Relaxed structures from a DFT study of As on Ga's site next to B on Ga's site in GaAs (F-43m)

They can include metastable forms and reference structures, such as a clean host or a free molecule. Learned potentials proposed many of the starting structures, and made any amorphous part.

A periodic cell (As129BGa126, charge +2), relaxed in HSE06:
256
Lattice="-11.3671 11.3671 11.3671 11.3671 -11.3671 11.3671 11.3671 11.3671 -11.3671" pbc="T T T"
As 12.784 7.101 -7.101
As 9.942 9.943 -7.102
As 7.101 12.784 -7.101
Ga 8.52 8.52 -5.691
Ga 14.179 8.517 -5.651
Ga 11.351 11.351 -5.66
Ga 8.517 14.179 -5.651
As 9.943 7.111 -4.259
As 15.63 7.101 -4.262
As 7.11 9.943 -4.259
As 7.101 15.63 -4.262
As 7.121 4.301 -4.249
As 4.301 7.122 -4.249
As 12.739 9.93 -4.213
As 9.929 12.739 -4.213
Ga 8.571 5.683 -2.818
Ga 14.214 5.678 -2.844
Ga 11.309 8.508 -2.771
Ga 5.683 8.571 -2.818
Ga 8.508 11.309 -2.771
Ga 5.678 14.215 -2.844
As 1.445 1.445 -1.424
As 18.469 1.422 -1.42
As 4.296 4.296 -1.416
As 9.975 4.26 -1.424
As 15.632 4.261 -1.425
As 12.795 7.105 -1.42
As 4.26 9.975 -1.424
As 7.104 12.795 -1.42
As 4.261 15.632 -1.425
As 1.422 18.469 -1.42
As 7.292 7.293 -1.288
As 9.756 9.757 -1.251
Ga 8.548 2.822 -0.057
Ga 2.822 8.549 -0.057
Ga 0.01 0.01 0.009
Ga 17.04 0.01 0.001
Ga 19.885 2.841 0.004
Ga 14.189 2.868 -0.005
As 5.746 5.746 0.015
Ga 11.324 5.751 -0.006
Ga 5.751 11.324 -0.006
Ga 11.301 11.301 0.025
Ga 2.867 14.189 -0.005
Ga 0.01 17.041 0.001
Ga 2.841 19.885 0.004
Ga 2.835 2.836 0.066
B 8.526 8.526 0.052
As 9.796 7.283 1.26
As 7.283 9.796 1.26
As 12.781 -1.413 1.42
As 18.466 -1.416 1.417
As 4.258 1.393 1.43
As 9.934 1.434 1.424
As 15.614 1.439 1.417
As 21.307 1.418 1.422
As 1.393 4.258 1.43
As 7.114 4.263 1.436
As 12.75 4.309 1.409
As 18.467 4.261 1.423
As 4.263 7.114 1.436
As 1.434 9.934 1.424
As -1.414 12.781 1.42
As 4.309 12.75 1.409
As 1.438 15.614 1.417
As -1.417 18.466 1.417
As 4.261 18.468 1.423
As 1.418 21.308 1.422
Ga 11.369 -2.838 2.844
Ga 8.519 -0.005 2.835
Ga 14.201 0.012 2.835
Ga 19.885 -0.005 2.844
Ga 17.043 2.844 2.844
Ga 11.366 2.863 2.83
Ga 14.2 5.695 2.837
Ga 8.542 5.809 2.807
Ga -0.005 8.519 2.835
Ga 5.809 8.542 2.807
Ga 11.322 8.553 2.797
Ga 8.553 11.322 2.797
Ga -2.838 11.37 2.844
Ga 2.863 11.366 2.83
Ga 0.011 14.201 2.835
Ga 5.694 14.2 2.837
Ga 2.843 17.043 2.844
Ga -0.006 19.885 2.844
Ga 5.671 -2.849 2.853
Ga 2.821 -0.022 2.865
Ga -0.022 2.821 2.865
Ga 5.621 2.818 2.871
Ga 2.817 5.621 2.871
Ga -2.849 5.671 2.853
As 9.924 4.304 4.209
As 12.748 7.118 4.222
As 4.304 9.924 4.209
As 7.118 12.749 4.222
As 7.103 -4.264 4.264
As 12.799 -4.259 4.27
As 4.245 -1.431 4.284
As 9.943 -1.417 4.26
As 15.628 -1.414 4.255
As 1.407 1.407 4.281
As 7.106 1.433 4.252
As 12.778 1.435 4.253
As -1.431 4.245 4.284
As 4.255 4.255 4.296
As 15.62 4.27 4.256
As -4.265 7.103 4.264
As 1.432 7.106 4.252
As 7.109 7.109 4.293
As -1.417 9.943 4.26
As 9.953 9.953 4.272
As -4.259 12.799 4.27
As 1.435 12.778 4.253
As -1.414 15.628 4.255
As 4.27 15.621 4.256
Ga 11.375 -5.675 5.689
Ga 8.519 -2.838 5.678
Ga 14.216 -2.823 5.685
Ga 5.669 0.003 5.685
Ga 11.359 0.014 5.672
Ga 17.04 0.002 5.682
Ga 2.82 2.821 5.71
Ga 8.518 2.874 5.665
Ga 14.201 2.852 5.675
Ga 0.003 5.669 5.685
Ga 5.682 5.683 5.711
Ga 11.357 5.7 5.667
Ga 17.045 5.683 5.68
Ga -2.838 8.52 5.678
Ga 2.874 8.519 5.665
Ga 8.541 8.541 5.706
Ga 14.188 8.53 5.663
Ga -5.675 11.375 5.689
Ga 0.013 11.359 5.672
Ga 5.7 11.357 5.667
Ga -2.824 14.216 5.685
Ga 2.852 14.201 5.675
Ga 8.53 14.188 5.663
Ga 0.002 17.04 5.682
Ga 5.683 17.045 5.68
As 12.809 -7.101 7.121
As 9.94 -4.262 7.1
As 7.103 -1.414 7.098
As 12.782 -1.412 7.098
As 4.251 1.41 7.118
As 9.94 1.441 7.085
As 15.626 1.43 7.097
As 1.41 4.251 7.118
As 7.103 4.262 7.115
As 12.775 4.271 7.089
As -1.414 7.103 7.098
As 4.262 7.103 7.115
As 9.949 7.106 7.112
As 15.614 7.106 7.088
As -4.262 9.941 7.1
As 1.441 9.94 7.085
As 7.106 9.95 7.112
As -7.101 12.809 7.121
As -1.412 12.782 7.098
As 4.27 12.776 7.089
As 1.43 15.626 7.097
As 7.105 15.614 7.088
Ga 11.366 -8.515 8.53
Ga 8.517 -5.689 8.514
Ga 14.199 -5.614 8.508
Ga 5.681 -2.839 8.522
Ga 11.347 -2.824 8.509
Ga 2.822 -0.014 8.539
Ga 8.52 0.015 8.513
Ga 14.193 0.022 8.507
Ga -0.014 2.823 8.539
Ga 5.674 2.836 8.534
Ga 11.362 2.851 8.517
Ga -2.839 5.682 8.522
Ga 2.836 5.675 8.534
Ga 8.526 5.688 8.534
Ga 14.202 5.685 8.517
Ga -5.689 8.517 8.514
Ga 0.014 8.52 8.513
Ga 5.687 8.527 8.534
Ga 11.372 8.529 8.532
Ga -2.825 11.347 8.509
Ga -8.515 11.366 8.53
Ga 2.851 11.362 8.517
Ga 8.529 11.373 8.532
Ga -5.615 14.199 8.508
Ga 0.022 14.193 8.507
Ga 5.685 14.202 8.517
As 9.937 -7.105 9.945
As 7.103 -4.264 9.939
As 12.763 -4.256 9.944
As 4.263 -1.422 9.948
As 9.938 -1.413 9.941
As 7.103 1.421 9.947
As 12.785 1.427 9.943
As -1.422 4.263 9.948
As 9.947 4.262 9.948
As -4.264 7.103 9.939
As 1.421 7.103 9.947
As -7.105 9.938 9.945
As -1.414 9.938 9.941
As 4.262 9.947 9.948
As 9.955 9.956 9.949
As -4.257 12.763 9.944
As 1.427 12.785 9.943
As 1.368 1.368 9.96
As 4.243 4.243 9.953
As 7.102 7.102 9.952
Ga 5.683 -5.682 11.366
Ga 11.341 -5.683 11.368
Ga 2.848 -2.841 11.37
Ga 8.518 -2.84 11.363
Ga 5.683 -0.001 11.368
Ga 11.371 -0.004 11.357
Ga -2.841 2.848 11.37
Ga 2.811 2.811 11.371
Ga 8.529 2.837 11.365
Ga -5.682 5.683 11.366
Ga -0.002 5.684 11.368
Ga 5.673 5.674 11.367
Ga -2.841 8.518 11.363
Ga 2.837 8.529 11.365
Ga 8.528 8.528 11.369
Ga -5.683 11.342 11.368
Ga -0.005 11.371 11.357
As 4.265 -4.26 12.79
As 9.935 -4.266 12.793
As 1.426 -1.42 12.79
As 7.105 -1.418 12.791
As -1.42 1.426 12.79
As 4.262 1.42 12.788
As -4.26 4.265 12.79
As 1.42 4.262 12.788
As 7.106 4.259 12.784
As -1.418 7.105 12.791
As 4.259 7.106 12.784
As -4.266 9.935 12.793
Ga 5.685 -2.838 14.212
Ga 2.846 0.007 14.214
Ga 0.007 2.846 14.214
Ga 5.686 2.843 14.206
Ga -2.838 5.686 14.212
Ga 2.843 5.687 14.206
Ga 8.528 5.68 14.2
Ga 5.68 8.528 14.2
As 4.263 -1.413 15.635
As 1.427 1.427 15.636
As -1.413 4.263 15.635
As 4.268 4.268 15.629
As 7.106 7.106 15.62
Ga 2.851 2.851 17.049
Ga 5.69 5.69 17.038
Ga 0.01 0.01 17.06
As 1.424 -1.415 18.475
As -1.416 1.425 18.475

A periodic cell (As129BGa126, charge +1, net moment 1 μB), relaxed in HSE06:
256
Lattice="-11.3671 11.3671 11.3671 11.3671 -11.3671 11.3671 11.3671 11.3671 -11.3671" pbc="T T T"
As 9.881 12.793 -9.882
Ga 11.314 8.503 -8.502
Ga 8.475 11.325 -8.475
As 12.785 7.112 -7.108
As 9.932 9.939 -7.077
As 7.086 12.795 -7.087
Ga 8.508 8.506 -5.663
Ga 5.669 11.363 -5.669
Ga 11.365 11.366 -5.666
As 12.788 4.265 -4.267
As 4.262 7.104 -4.262
As 9.931 7.084 -4.253
As 7.098 9.945 -4.255
As 12.785 9.942 -4.255
As 4.253 12.789 -4.254
Ga 2.853 17.041 -2.854
Ga 11.367 2.842 -2.844
Ga 2.843 5.687 -2.843
Ga 8.5 5.653 -2.836
Ga 14.206 5.686 -2.845
Ga 5.679 8.523 -2.835
Ga 11.357 8.515 -2.838
Ga 2.834 11.363 -2.834
Ga 8.523 11.365 -2.836
Ga 5.683 14.207 -2.84
As 7.112 1.422 -1.424
As 12.789 1.426 -1.42
As 18.457 1.422 -1.419
As 4.277 4.27 -1.432
As 9.948 4.26 -1.418
As 15.627 4.265 -1.422
As 1.421 7.102 -1.422
As 7.108 7.105 -1.418
As 12.787 7.103 -1.42
As 4.264 9.946 -1.414
As 9.946 9.946 -1.419
As 1.414 12.786 -1.414
As 7.103 12.788 -1.418
As 4.263 15.63 -1.42
As 1.426 18.457 -1.426
Ga 2.889 2.796 -0.058
Ga 11.367 0.003 -0.001
Ga 17.033 -0.002 0.001
Ga 8.53 2.843 0.004
Ga 19.883 2.847 -0.022
Ga 14.203 2.852 0.006
Ga 0.008 5.67 -0.009
Ga 5.693 5.688 0.004
Ga 11.367 5.687 0.005
Ga 2.842 8.524 0.002
Ga 8.53 8.526 0.006
Ga -0.009 11.365 0.008
Ga 5.691 11.365 0.01
Ga 2.842 14.205 -0.002
Ga 0 17.038 0
As 12.786 -1.421 1.42
As 18.443 -1.428 1.434
As 4.277 1.42 1.414
As 9.948 1.425 1.423
As 15.622 1.423 1.423
As 1.432 4.208 1.369
As 7.111 4.266 1.424
As 12.789 4.278 1.436
As -1.412 7.093 1.412
As 4.265 7.1 1.422
As 9.953 7.11 1.43
As 1.422 9.945 1.422
As 7.119 9.947 1.436
As -1.433 12.785 1.432
As 4.263 12.788 1.421
As 1.421 15.628 1.42
As -1.43 18.446 1.43
As 1.412 21.285 1.429
Ga 2.844 0.036 2.844
Ga 8.504 0.003 2.817
Ga 14.203 -0.002 2.844
Ga 5.694 2.848 2.847
Ga 17.045 2.842 2.839
Ga 11.368 2.85 2.849
Ga -2.837 5.684 2.836
Ga 2.846 5.654 2.817
Ga 8.532 5.689 2.848
Ga 0.004 8.519 2.837
Ga 5.689 8.525 2.847
Ga 2.845 11.366 2.843
Ga -0.004 14.205 2.844
Ga 5.68 14.217 2.835
Ga 2.837 17.081 2.809
Ga 0.021 2.847 2.851
Ga 14.209 5.708 2.864
Ga 11.376 8.532 2.851
Ga -2.859 11.362 2.858
Ga 8.549 11.37 2.863
Ga -2.858 17.03 2.858
As 4.25 -1.418 4.249
As 9.93 -1.42 4.247
As 1.426 7.085 4.244
As 4.257 15.652 4.241
As 15.621 -1.422 4.268
As 1.418 1.422 4.276
As 7.108 1.424 4.263
As 12.784 1.421 4.263
As -1.421 4.259 4.257
As 4.268 4.262 4.264
As 9.954 4.279 4.274
As 15.628 4.264 4.263
As -4.258 7.101 4.258
As 7.118 7.114 4.272
As 12.801 7.149 4.302
As -1.417 9.942 4.258
As 4.269 9.945 4.266
As 9.992 9.959 4.301
As -4.292 12.777 4.292
As 1.422 12.788 4.26
As 7.103 12.791 4.259
As -1.427 15.62 4.27
As -4.274 18.457 4.274
Ga 2.838 -2.836 5.685
Ga 8.52 -2.842 5.677
Ga 14.201 -2.844 5.687
Ga 5.679 0.005 5.678
Ga 11.357 -0.002 5.675
Ga -2.839 2.842 5.689
Ga 2.851 2.848 5.693
Ga 14.207 2.839 5.683
Ga 8.532 2.85 5.686
Ga -5.677 5.68 5.677
Ga 0.004 5.682 5.682
Ga 5.693 5.69 5.686
Ga 11.379 5.706 5.694
Ga -2.835 8.521 5.677
Ga 2.844 8.516 5.673
Ga 8.545 8.539 5.688
Ga -5.72 11.351 5.72
Ga 0.002 11.364 5.681
Ga 5.688 11.373 5.687
Ga -2.852 14.198 5.69
Ga 2.84 14.221 5.669
Ga -5.695 17.03 5.694
Ga -0.009 17.048 5.684
As 4.262 -4.261 7.1
As 9.945 -4.267 7.102
As 7.1 -1.422 7.098
As 12.78 -1.421 7.103
As -1.423 1.423 7.111
As 4.27 1.426 7.109
As 9.945 1.42 7.103
As -4.264 4.264 7.106
As 1.422 4.265 7.107
As 7.125 4.285 7.109
As 12.787 4.263 7.103
As -7.099 7.102 7.098
As -1.42 7.104 7.102
As 4.266 7.106 7.105
As 9.995 7.167 7.127
As -4.253 9.945 7.096
As 1.423 9.94 7.097
As 7.118 9.949 7.117
As -1.418 12.785 7.103
As 4.258 12.793 7.097
As -4.301 15.585 7.113
As -7.241 12.621 7.241
Ga 8.549 -5.713 8.521
Ga 5.693 -2.851 8.523
Ga 11.364 -2.843 8.524
Ga 2.845 0.001 8.529
Ga 8.523 -0.001 8.522
Ga 11.369 2.838 8.524
Ga -0.006 2.852 8.53
Ga 5.698 2.854 8.526
Ga -2.864 5.708 8.524
Ga 2.845 5.686 8.527
Ga 8.557 5.714 8.53
Ga 0.002 8.526 8.524
Ga 5.681 8.531 8.528
Ga -5.729 8.579 8.499
Ga 11.482 8.587 8.522
B -8.471 11.355 8.471
Ga -2.837 11.365 8.522
Ga 2.837 11.369 8.521
Ga 8.523 11.403 8.523
Ga -5.734 14.144 8.53
Ga 5.673 14.215 8.516
As -9.666 12.669 9.666
As -7.25 10.119 9.753
As 9.998 -7.159 9.935
As 7.122 -4.282 9.941
As 4.269 -1.427 9.943
As 9.945 -1.422 9.944
As 1.419 1.426 9.945
As 7.106 1.421 9.945
As -1.437 4.278 9.944
As 4.267 4.265 9.946
As 9.946 4.261 9.946
As -4.302 7.149 9.933
As 1.42 7.103 9.946
As 7.108 7.112 9.948
As -1.419 9.947 9.945
As 4.255 9.942 9.949
As 9.938 9.918 9.954
Ga -8.523 8.587 11.252
As -11.322 11.403 11.322
Ga -5.731 11.375 11.296
Ga 5.685 -5.685 11.363
Ga 2.843 -2.841 11.365
Ga 8.53 -2.848 11.363
Ga 0.001 0.003 11.366
Ga 5.686 -0.003 11.365
Ga 2.844 2.842 11.367
Ga 8.523 2.838 11.371
Ga -2.849 2.85 11.366
Ga -5.695 5.706 11.355
Ga -0.005 5.687 11.367
Ga 5.683 5.681 11.375
Ga -2.851 8.532 11.358
Ga 2.837 8.515 11.377
Ga 8.501 8.503 11.419
As -7.127 7.167 12.739
As -4.301 9.959 12.742
As 7.109 -7.108 12.787
As 4.264 -4.263 12.786
As 1.422 -1.42 12.786
As 7.108 -1.425 12.784
As -1.424 1.425 12.786
As 4.264 1.418 12.785
As -4.275 4.279 12.779
As 1.417 4.26 12.786
As 7.097 4.253 12.794
As -1.43 7.11 12.781
As 4.252 7.084 12.803
Ga 5.69 -2.846 14.201
Ga 2.845 -0.003 14.204
Ga -0.005 2.843 14.204
Ga 5.677 2.83 14.219
Ga -2.848 5.689 14.201
Ga 2.835 5.653 14.234
Ga -5.688 8.539 14.188
Ga -0.006 8.526 14.203
Ga 5.662 8.506 14.226
As 4.271 -1.422 15.62
As 1.424 1.422 15.622
As -1.425 4.266 15.623
As -4.272 7.114 15.616
As 1.418 7.105 15.626
As 4.253 4.218 15.668
Ga -2.847 2.848 17.039
Ga -5.686 5.69 17.041
Ga -0.005 5.688 17.041
Ga 2.867 -2.788 17.096
Ga 0.07 0.008 17.097
Ga 2.837 2.777 17.1
As -1.415 1.42 18.457
As -4.264 4.262 18.465
As 1.432 4.27 18.456
As 1.613 -1.248 18.617
Ga 0.057 2.796 19.844

A periodic cell (As129BGa126), relaxed in HSE06:
256
Lattice="-11.3671 11.3671 11.3671 11.3671 -11.3671 11.3671 11.3671 11.3671 -11.3671" pbc="T T T"
As 9.798 12.792 -9.798
Ga 11.323 8.519 -8.508
Ga 8.426 11.353 -8.426
As 7.095 7.094 -7.095
As 12.782 7.116 -7.106
As 9.922 9.944 -7.078
As 7.039 12.8 -7.039
Ga 11.364 5.684 -5.683
Ga 8.512 8.511 -5.664
Ga 11.364 11.365 -5.674
Ga 5.639 11.366 -5.639
As 4.264 7.104 -4.264
As 9.932 7.085 -4.253
As 7.094 9.945 -4.252
As 12.786 9.943 -4.257
As 4.231 12.792 -4.231
Ga 2.851 17.052 -2.851
Ga 2.847 5.679 -2.847
Ga 8.504 5.654 -2.838
Ga 14.21 5.684 -2.845
Ga 5.68 8.521 -2.834
Ga 11.36 8.517 -2.84
Ga 2.822 11.361 -2.822
Ga 8.522 11.367 -2.838
Ga 5.679 14.211 -2.834
As 12.791 1.424 -1.421
As 18.469 1.422 -1.409
As 4.285 4.27 -1.435
As 9.949 4.259 -1.418
As 15.63 4.263 -1.423
As 1.421 7.089 -1.421
As 7.112 7.105 -1.418
As 12.789 7.103 -1.421
As 4.261 9.942 -1.411
As 9.948 9.948 -1.421
As 1.408 12.79 -1.408
As 7.101 12.788 -1.417
As 4.261 15.637 -1.417
As 1.428 18.471 -1.428
Ga 2.877 2.761 -0.119
Ga 11.369 0.005 0
Ga 17.041 -0.002 0.004
As 0.03 0.091 -0.03
Ga 8.529 2.842 0.003
Ga 19.885 2.833 0.029
Ga 14.207 2.851 0.006
Ga 0.009 5.643 -0.009
Ga 5.695 5.685 -0.002
Ga 11.368 5.686 0.004
Ga 2.841 8.513 0.001
Ga 8.532 8.527 0.004
Ga -0.007 11.362 0.007
Ga 5.689 11.363 0.01
Ga 2.842 14.211 0
Ga 0.002 17.052 -0.002
As 12.788 -1.419 1.419
As 18.445 -1.423 1.445
As 4.266 1.418 1.402
As 9.948 1.424 1.425
As 15.625 1.423 1.425
As 1.425 4.167 1.357
As 7.11 4.263 1.424
As 12.79 4.277 1.435
As 18.461 4.27 1.423
As -1.409 7.081 1.409
As 4.26 7.088 1.421
As 9.953 7.109 1.429
As 1.423 9.939 1.42
As 7.117 9.943 1.436
As -1.425 12.789 1.425
As 4.264 12.789 1.421
As 1.423 15.637 1.42
As -1.429 18.456 1.429
As 1.405 21.286 1.426
Ga 2.831 0.024 2.83
Ga 8.504 0 2.82
Ga 14.205 0 2.846
Ga -0.029 2.833 2.849
Ga 5.685 2.837 2.836
Ga 11.368 2.85 2.849
Ga 17.041 2.847 2.847
Ga 2.832 5.625 2.801
Ga -2.84 5.681 2.84
Ga 8.53 5.687 2.846
Ga 0.005 8.508 2.833
Ga 5.684 8.517 2.843
Ga -2.845 11.361 2.845
Ga 2.844 11.363 2.84
Ga 0.001 14.21 2.841
Ga 5.683 14.218 2.837
Ga 2.839 17.093 2.809
Ga 17.031 -2.857 2.855
Ga 14.207 5.711 2.864
Ga 11.374 8.534 2.851
Ga 8.548 11.367 2.863
Ga -2.853 17.039 2.853
As 4.251 -1.413 4.248
As 1.428 7.073 4.238
As 4.258 15.655 4.24
As 9.931 -1.424 4.25
As 15.619 -1.422 4.273
As 1.409 1.422 4.266
As 7.107 1.424 4.261
As 12.784 1.421 4.266
As -1.423 4.27 4.273
As 4.266 4.255 4.259
As 9.955 4.279 4.274
As 15.621 4.268 4.267
As -4.258 7.104 4.258
As 7.117 7.113 4.271
As 12.801 7.151 4.299
As -1.412 9.938 4.253
As 4.268 9.944 4.263
As 9.992 9.961 4.3
As -4.269 12.78 4.269
As 1.424 12.789 4.258
As 7.106 12.791 4.261
As -1.422 15.625 4.266
Ga 8.524 -2.85 5.683
Ga 2.842 -2.835 5.683
Ga 14.201 -2.846 5.687
Ga 5.681 0.002 5.678
Ga 11.357 -0.004 5.678
Ga -2.847 2.847 5.693
Ga 2.843 2.839 5.684
Ga 14.201 2.844 5.689
Ga 8.53 2.851 5.684
Ga -5.679 5.683 5.679
Ga 0 5.687 5.688
Ga 5.69 5.686 5.68
Ga 11.375 5.712 5.694
Ga -2.831 8.521 5.676
Ga 2.843 8.508 5.666
Ga 8.545 8.54 5.69
Ga -5.691 11.359 5.691
Ga 0.004 11.363 5.677
Ga 5.689 11.369 5.686
Ga -2.844 14.201 5.683
Ga 2.844 14.222 5.669
Ga -5.69 17.033 5.69
As 4.265 -4.263 7.1
As 9.946 -4.279 7.107
As 7.104 -1.424 7.099
As 12.778 -1.425 7.106
As -1.425 1.423 7.109
As 4.27 1.426 7.106
As 9.946 1.422 7.103
As -4.267 4.268 7.113
As 1.423 4.263 7.104
As 7.127 4.288 7.109
As 12.784 4.27 7.106
As -7.097 7.107 7.097
As -1.417 7.108 7.109
As 4.267 7.105 7.102
As 10.002 7.175 7.126
As -4.246 9.946 7.088
As 1.425 9.937 7.093
As 7.119 9.954 7.117
As -1.415 12.785 7.1
As 4.261 12.793 7.097
As -4.293 15.587 7.107
As 1.422 15.631 7.101
As 7.108 15.622 7.101
As -7.195 12.621 7.195
B -8.418 11.383 8.418
Ga 8.567 -5.742 8.535
Ga 5.701 -2.859 8.524
Ga 11.366 -2.854 8.526
Ga 2.849 -0.001 8.527
Ga 8.527 -0.004 8.523
Ga 11.367 2.844 8.525
Ga -0.006 2.851 8.527
Ga 5.698 2.854 8.523
Ga -2.864 5.711 8.528
Ga 2.845 5.684 8.524
Ga 8.558 5.726 8.528
Ga 0.002 8.53 8.527
Ga 5.685 8.532 8.525
Ga -5.724 8.585 8.498
Ga 11.478 8.612 8.531
Ga -2.837 11.365 8.519
Ga 2.841 11.366 8.519
Ga 8.537 11.391 8.536
Ga -5.729 14.147 8.519
Ga 0.002 14.208 8.522
Ga 5.683 14.206 8.524
As -9.62 12.618 9.62
As -7.24 10.127 9.736
As 10.01 -7.2 9.942
As 7.129 -4.294 9.939
As 4.274 -1.43 9.942
As 9.947 -1.428 9.944
As 1.421 1.424 9.943
As 7.109 1.422 9.943
As -1.435 4.277 9.944
As 4.267 4.264 9.945
As 9.948 4.27 9.944
As 1.421 7.103 9.945
As -4.299 7.151 9.933
As 4.257 9.943 9.948
As -1.418 9.951 9.947
As -4.254 12.791 9.939
As 7.106 7.116 9.952
As 9.941 9.918 9.962
Ga -8.531 8.612 11.256
Ga -5.734 11.376 11.293
Ga 5.679 -5.68 11.367
Ga 8.534 -2.859 11.362
Ga 2.841 -2.837 11.365
Ga 0 0.005 11.365
Ga 5.69 -0.005 11.363
Ga -2.849 2.85 11.367
Ga 2.845 2.84 11.365
Ga 8.526 2.843 11.366
Ga -5.694 5.712 11.359
Ga -0.004 5.686 11.366
Ga 5.683 5.684 11.37
Ga -2.851 8.534 11.36
Ga 2.84 8.517 11.374
Ga 8.508 8.519 11.411
As -7.126 7.175 12.732
As -4.3 9.961 12.742
As 4.258 -4.259 12.785
As 1.42 -1.416 12.785
As 7.114 -1.429 12.779
As -1.425 1.424 12.786
As 4.267 1.417 12.782
As -4.274 4.279 12.779
As 1.418 4.259 12.785
As 7.101 4.258 12.789
As -1.429 7.109 12.781
As 4.253 7.085 12.802
Ga 5.691 -2.847 14.198
Ga 2.848 -0.002 14.204
Ga -0.003 2.842 14.205
Ga 5.684 2.833 14.211
Ga -2.846 5.687 14.204
Ga 2.838 5.654 14.23
Ga -5.69 8.54 14.19
Ga -0.004 8.527 14.202
As 4.279 -1.421 15.613
As 1.428 1.424 15.621
As -1.424 4.263 15.625
As -4.271 7.113 15.617
As 1.418 7.105 15.622
As 4.26 4.22 15.66
Ga -2.836 2.837 17.049
Ga -5.68 5.686 17.044
Ga 0.002 5.685 17.039
Ga 2.869 -2.783 17.091
Ga 0.074 0.009 17.101
Ga 2.848 2.78 17.096
As 1.435 4.27 18.449
As -1.402 1.418 18.469
As 1.631 -1.241 18.607
Ga 0.119 2.761 19.857
